With ωB97M-V//ωB97X-D3(BJ), we obtain for the gas-phase dissociative ionization e⁻ + AlMe2(iPr) → AlMe2⁺ + iPr + 2 e⁻ (remark: not checked against measurements) a 0 K thermochemical limit for the reaction of 9.14 eV.

With r2SCAN-D4//ωB97X-D3(BJ), we obtain for the gas-phase ion-pair formation e⁻ + NbMe → Nb⁺ + CH3⁻ + e⁻ (remark: not checked against measurements; an atom's spin-orbit lowering may be too small) a 0 K thermochemical limit for the reaction of 9.57 eV.

With B2GP-PLYP-D3(BJ)//ωB97X-D3(BJ), we obtain for the Mo(CO)4 + Cl⁺ + 2e⁻ channel in the electron ionization of gas-phase MoCl(CO)4 (remark: not checked against measurements) a 0 K thermochemical limit for the reaction of 15.86 eV.

With PBE0-D3(BJ)//ωB97X-D3(BJ), we obtain for the gas-phase dissociative ionization e⁻ + Rh(Me-amd)(CO)2 → Rh(CO)2 + Me-amd⁺ (rearranged) + 2 e⁻ (Me-amd: N,N'-dimethylacetamidinato) (remark: not checked against measurements) a 0 K thermochemical limit for the reaction of 11.93 eV.